Computed values

| formula | symmetry | case | theory | result |
|---|---|---|---|---|
| GeSi2 | P-6m2, hexagonal | - | r²SCAN | bulk modulus K 88 GPa |
| LaBiO2I2 | P4mm, tetragonal | - | r2SCAN+D4 | theoretical band gap 1.9 eV |
| Li6Rh4Pt8Ge3Si3 | C2/m, monoclinic | - | r²SCAN | E_form -0.7 eV atom⁻¹ |
| Ni2Pt (109) | I4/mmm, tetragonal | slab: large | r²SCAN | *H2O adsorption energy ΔE from r2SCAN -0.69 eV; *NH3 adsorption energy ΔE from r2SCAN -1.09 eV; E_ads(H2O) − E_ads(NH3) (r2SCAN) 0.40 eV |